Calculated properties

We ran HISS on an O vacancy near the interface of Si2N2O on Si(001) (1.8 Å into the amorphous Si2N2O from interface 2, at a site bonded to 2 Si) (remark: one site in one model; one charge is only metastable; the defect moves or rebonds away from this site; its rebonding leaves an atom further out short of a bond; the same calculation in HSE06 missed its lab check) and found that its thermodynamic transition level ε(+2/+1) relative to the Si valence band maximum is -0.62 eV.
When V_O near an interface of HfO2/SiO2/Si(110) (0.2 Å into the amorphous SiO2 from interface 1, the upper (110) face of Si against SiO2, at a site bonded to 2 Si) is calculated with DFT-r2SCAN (remark: one site in one model; one charge is only metastable; not converged with the cell's size; the same calculation in HSE06 missed its lab check), the thermodynamic transition level ε(+2/+1) relative to the Si valence band maximum is -0.01 eV, the thermodynamic transition level ε(+2/0) relative to the Si valence band maximum is -1.35 eV, the thermodynamic transition level ε(0/-2) relative to the Si valence band maximum is 1.90 eV and the thermodynamic transition level ε(-1/-2) relative to the Si valence band maximum is 1.10 eV.
We ran TASK on a Si vacancy near the interface of Si4O5N2 on Si(001) (1.0 Å into the Si from interface 1, at a site bonded to 1 O + 3 Si) (remark: one site in one model; one charge is only metastable; a nearby site is lower; a lower state of another sort isn't counted; the same calculation in HSE06 missed its lab check) and found that its thermodynamic transition level ε(0/-1) relative to the Si valence band maximum is 1.15 eV.
When an O vacancy with 2 N in place of 2 O beside it near the interface of Al2O3 on Si(001) (0.2 Å into the amorphous Al2O3 from interface 1, the upper (001) face of Si against Al2O3) is calculated with DFT-HSE06 (remark: one site in one model; includes a wider rearrangement of the stack; its rebonding leaves an atom further out short of a bond; this method missed its lab check), the thermodynamic transition level ε(+1/-2) relative to the Si valence band maximum is 0.31 eV.